Simulation summary

Crystal	Space group	System	Functional	Remark	Result
InNi3	Pm-3m	+4.5% shear, axes [001] and [110]	GGA-PBEsol	-	DOS within ~0.2 eV of EF 1.042 states/eV per atom; mean carrier speed at the Fermi energy 2.295 10⁵ m/s; spin polarization ratio near the Fermi energy -45.26 %; max. atomic spin moment ms 0.246 μ_B; strain-induced change in total energy 8.467 meV atom⁻¹; τ 4.824 GPa
CuCrNb4B4	P4/m	-	r2SCAN meta-GGA	-	DOS within ~0.2 eV of EF 0.223 states/eV per atom
SnSc6Te4S	C2/m	-	OFR2	-	V/N 23.5 Å³/atom
PdRh5	P-3m1	-	HSE06 hybrid DFT	-	DOS within ~0.2 eV of EF 0.941 states/eV per atom
LN-type SnZnO3	-	uniaxial strain ε = +2.4% along [1-100]	HSE06 hybrid DFT	-	effective mass of electrons 0.23 m0
Ru3HfSi4	Pm	-	GGA-PBEsol	-	V/N 14.9 Å³/atom
Mo4TaSe10	P1	-	rev-vdW-DF2	-	formation enthalpy -0.71 eV atom⁻¹
Mg4RbSb3	P4/mmm	-	r2SCAN+D4	-	static relative permittivity 13.5
Ir2PtSi2	P-3m1	-	GGA-PBEsol	without LO-TO splitting	top zone-centre optical mode 375 cm⁻¹
Sn4HgPt3Ba2	P-4m2	-	r2SCAN+D3(BJ)+SOC	-	V/N 24.6 Å³/atom
Al4Ti	I4/m	-	mBEEF	-	V/N 15.8 Å³/atom
C4H6O2	Fdd2	pressure: 4 GPa	HSE06+D3	-	unit cell dimension a 6.830 angstrom; b-axis length 27.43 angstrom; cell parameter along the c axis 3.942 angstrom; density ρ 1.549 g/cm^3; nearest-neighbor distance averaged over all atoms 1.079 angstrom; shortest H nearest-neighbour distance 1.004 angstrom